Computed values

wurtzite ZnO in P63mc, Ag on Zn's site next to Al on Zn's site, charge +1, C1 symmetry
functional: HSE06 at r2SCAN's lattice
mean Al–O distance (defect Al to 4 O neighbours): 1.782 Å